In$_{2}$MgTe$_{4}$ in #82
functional: DFT-HSE06
calculated direct band gap: 2.03 eV
calculated electronic band gap E$_{g}$ with SOC included: 1.72 eV

TiZr$_{3}$Ca$_{4}$O$_{12}$ in #2
functional: DFT-r2SCAN
E$_{ST}$ (electron): 0.43 eV
depth of the electron polaron state below the conduction band minimum: 1.28 eV
energy gain from electron self-localization on a metal or metalloid atom: 0.43 eV

Bi$_{2}$TeO$_{6}$ in #64
functional: the study of doping limits (r2SCAN, against HSE06's band edges)
E$_{C}$ − E$_{F}$ at the n-type doping limit: 0.21 eV
p-type pinning energy relative to the VBM: 1.39 eV

Al31Si in Pm-3m
functional: DFT-r2SCAN
E$_{f}$: 0.0 eV per atom

antiperovskite InTi$_{3}$N, (100) surface plane
functional: PET-MAD
non-dissociative H$_{2}$O adsorption energy for structures optimised and evaluated with a machine-learning interatomic potential: -0.73 eV

MgNiO2 in P4/mmm
functional: DFT-r2SCAN
E$_{f}$: -2.1 eV per atom

In$_{4}$CdCu in #124
functional: DFT-r2SCAN
bulk modulus B: 54 GPa

Sn2Te3 in R-3m, (0001) surface
functional: the study of adsorption in HSE06 (starting from r2SCAN+rVV10's structures)
E$_{ads}$(H) from HSE06: 0.68 eV

Fe$_{9}$Cu$_{16}$Si$_{7}$Se$_{32}$ in #5
functional: DFT-r2SCAN
remark: the magnetic order is undecided
largest local moment: 3.41 μ_B
saturation magnetization: 0.00 T
magnitude of the spin polarisation of the Fermi-level density of states: 0.00 %
energy gain of the FM state over the most stable alternative spin configuration: -54.7 meV per magnetic atom

Y3CdO in Pm-3m, (221) surface
functional: r2SCAN+rVV10
workfunction: 3.4 eV

Ba3Ga2O6 in I4/mmm
functional: r2SCAN, harmonic
lowest zone-centre optical mode frequency calculated with r2SCAN (negative if imaginary): 66 cm^-1
frequency of the top phonon branch at Γ at the r2SCAN level, ignoring LO-TO splitting: 599 cm^-1
minimum r2SCAN phonon frequency at cell-doubling zone-boundary points (negative if imaginary): -223 cm^-1
softest unstable phonon frequency calculated with the r2SCAN functional (negative, or 0 if there is none): -223 cm^-1
maximum phonon frequency (r2SCAN): 636 cm^-1

SrN$_{2}$O$_{6}$ in #205, (100) surface plane
functional: DFT-r2SCAN
specific surface energy: 0.3 J m-2

Rh$_{5}$Cr in #65
functional: DFT-r2SCAN
calculated electronic band gap: 0.0 eV

MnGdO$_{4}$ in #141
functional: DFT-r2SCAN
bulk modulus B: 130 GPa

Cu$_{2}$VO$_{7}$As in #9, (010) surface plane
functional: r2SCAN+U+rVV10
remark: perhaps lowered by a distortion
specific surface energy: 0.7 J m-2

HgMg$_{3}$O$_{4}$ in #221
functional: DFT-r2SCAN
bulk modulus B: 154 GPa